## SrGa2Sb2 (space group R-3m)
DFT (r2SCAN) results
incompressibility: 46 GPa

## Ca3MoO6 (space group R3)
DFT (r2SCAN) results
incompressibility: 116 GPa

## Ag24Mg7VF48 (space group P-1)
DFT (r2SCAN) results
incompressibility: 68 GPa

## Na3AlAs2 (space group Ibam)
DFT (r2SCAN) results
incompressibility: 25 GPa

## LiYGe (space group P-62m)
DFT-PBEsol results
incompressibility: 64 GPa

## Sc3SbO6 (space group R-3)
DFT (r2SCAN) results
incompressibility: 163 GPa

## PrIrSb (space group Pnma)
DFT (r2SCAN) results
incompressibility: 123 GPa

## ErBiCl6 (space group C2)
r2SCAN+rVV10 results
incompressibility: 13 GPa

## Cu9Ta16O48 (space group Fmmm)
DFT (r2SCAN) results
incompressibility: 202 GPa

## Tl3Ca4O9 (space group C2/m)
r2SCAN+rVV10 results
incompressibility: 117 GPa

## Pd6CuTe (space group C2/m)
DFT (r2SCAN) results
incompressibility: 160 GPa

## ZnAu2SiO4 (space group Pc)
DFT (r2SCAN) results
incompressibility: 91 GPa